Computed values

Task: estimate the HISS result for Al substituting for Co (Al_Co) in Cr2Co (I4/mmm, tetragonal) (1 in 9).
Answer: DOS near EF (about ±0.4 eV) 0.399 states/eV per atom

Q: What does r²SCAN give for Pb substituting for Si (Pb_Si) (next to 4 Mn and 1 Si) in MnFeSi4 (P4/mmm, tetragonal) (1 in 36)?
A: The DOS near EF (about ±0.4 eV) is 0.307 states/eV per atom, the spin polarization near the Fermi level is -4.63 % and the largest single-site spin moment (m_max) is 1.272 μB.

Q: What does HSE06+D3(BJ) give for Nb substituting for Ta (Nb_Ta) (site 1 of 2) in 4Hb-tantalum disulfide (1 in 12)?
A: The DOS near EF (about ±0.4 eV) is 0.439 states/eV per atom.

Task: estimate the AM05 result for alpha-Ta2C (P-3m1).
Answer: DOS near EF (about ±0.4 eV) 0.283 states/eV per atom

Q: What does r²SCAN give for MoSn2 (I4/mcm)?
A: The DOS near EF (about ±0.4 eV) is 0.443 states/eV per atom.

Q: What does LDA give for Pt2SSe3 (P3m1) (remark: doubtful: it relaxed to a cell whose proportions differ from the given one's by over 8%)?
A: The DOS near EF (about ±0.4 eV) is 0.267 states/eV per atom.

Task: estimate the r²SCAN+SOC result for Ta15W (Pm-3m).
Answer: DOS near EF (about ±0.4 eV) 1.235 states/eV per atom

Task: estimate the r²SCAN+rVV10 result for Ru substituting for Rh (Ru_Rh) in V2WRh (P4/mmm, tetragonal) (1 in 8).
Answer: DOS near EF (about ±0.4 eV) 0.990 states/eV per atom